* HfNi$_4$As$_2$ (hafnium nickel arsenide), film, in (001) orientation,, thickness ≈ 8 Å, indices referred to the ordered cell, Pt substituted for the outermost Ni: r2SCAN+rVV10 workfunction 5.1 eV
* tetragonal HfTaC$_2$ (hafnium tantalum carbide) (space group P4/mmm, tetragonal), (110) face, 9.0 Å thick film: LDA workfunction 3.8 eV
* SiSe2 (space group Ibam), neutral Se vacancy, 48-atom cell: PBE+D3(BJ) computed width of the largest electronic gap close to E$_F$ 1.497 eV, computed HOMO-LUMO energy gap ΔE$_{HL}$ 1.497 eV [expt.: undoped SiSe2 (phase not stated): band gap 2.4 eV]
* trigonal Si$_2$CGe (space group P3m1, trigonal), neutral vacancy on the Si sublattice (site 2 of 4), 32-atom supercell, referenced to the pure elements: GGA-PBEsol E$_f$ 0.3 eV
* tetragonal Zn$_2$SO (space group P-4m2, tetragonal): AM05 θ$_D$ from the mean sound velocity 367.8 K
* rhombohedral ordered Ba$_{0.5}$Sr$_{0.5}$TiO$_3$ (space group R3m, rhombohedral): GGA-PBE static dielectric constant ε$_0$ 56 [expt.: Ba0.5Sr0.5TiO3 (alloy, Pm-3m): static permittivity 1908 (at 1 kHz)]
* cubic ordered In$_{0.75}$Ga$_{0.25}$N (space group P-43m, cubic): GGA-PBEsol volumetric mass density 6.785 g/cm^3, avg. NN distance r$_{NN}$ 2.042 Å, unit cell dimension a 4.864 Å, average distance d$_{avg}$ from In to the 4 nearest atoms 2.154 Å, average distance d$_{avg}$ from Ga to the 4 nearest atoms 1.975 Å
* (100) monoclinic ordered PbSe$_{0.6}$Te$_{0.4}$ surface (space group C2/m, monoclinic), 12.7 Å thick film: GGA-PBE electron affinity (EA) 3.8 eV